First-principles data

Ge$_{3}$Sb$_{2}$Se$_{3}$Te$_{3}$ (C2/m, No. 12), under biaxial strain of +2.4% in the (001) plane
functional: MACE-MPA-0 (machine-learned potential)
E(ε) − E(0): 8.248 meV per atom
mean in-plane stress (negative in compression): 1.918 GPa

tungsten hexachloride (Im-3m, No. 229), under biaxial strain of +1% in the (001) plane
functional: DFT-LDA
E(ε) − E(0): -0.337 meV per atom
mean in-plane stress (negative in compression): 0.304 GPa

iron (Im-3m, No. 229), under biaxial strain of +1.6% in the (001) plane
functional: EAM (force field)
E(ε) − E(0): 3.965 meV per atom
mean in-plane stress (negative in compression): 3.398 GPa

zinc(II) sulfide (P6$_{3}$mc, No. 186), shear strain of +1.12% between the [1-100] and [0001] directions
functional: SevenNet-0 (machine-learned potential)
E(ε) − E(0): 0.219 meV per atom
shear stress component: 0.310 GPa

D023 HfAl3 (I4/mmm), +2% uniaxial strain along [001], other dimensions held
functional: PET-OMat-S (machine-learned potential)
E(ε) − E(0): 3.507 meV per atom
uniaxial stress (tension positive): 3.272 GPa

AgCs$_{4}$LiO$_{8}$V$_{2}$ (Cm, No. 8), uniaxial ε_[100] = +3%, ε$_{⊥}$ = 0
functional: MACE-MPA-0 (machine-learned potential)
E(ε) − E(0): 1.524 meV per atom
uniaxial stress (tension positive): 0.750 GPa

magnesium selenate (Cmcm, No. 63), under biaxial strain of +3% in the (001) plane
functional: PBEsol+D3(BJ)
E(ε) − E(0): 10.93 meV per atom
mean in-plane stress (negative in compression): 4.832 GPa

Cd$_{3}$SSe$_{2}$ (R3, No. 146), under biaxial strain of +1% in the (0001) plane
functional: PET-OMAD-S (machine-learned potential)
E(ε) − E(0): 1.441 meV per atom
mean in-plane stress (negative in compression): 0.838 GPa

BaSe3 (P-421m), +0.75% biaxial strain in the (001) plane
functional: PET-OMAD-S (machine-learned potential)
E(ε) − E(0): 0.701 meV per atom
mean in-plane stress (negative in compression): 0.546 GPa

cubic LaAlO3 (Pm-3m), +1% biaxial strain in the (001) plane
functional: PET-MAD-S 1.6 (machine-learned potential)
E(ε) − E(0): 2.505 meV per atom
mean in-plane stress (negative in compression): 3.635 GPa

C$_{3}$Si$_{5}$ (Cm, No. 8), shear strain of +2.25% between the [001] and [010] directions
functional: MEAM (force field)
E(ε) − E(0): 1.820 meV per atom
shear stress component: 2.043 GPa

intermetallic Mo$_{3}$Ir (Pm-3n, No. 223), under biaxial strain of -1.2% in the (001) plane
functional: MACE-MPA-0 (machine-learned potential)
E(ε) − E(0): 6.184 meV per atom
mean in-plane stress (negative in compression): -5.637 GPa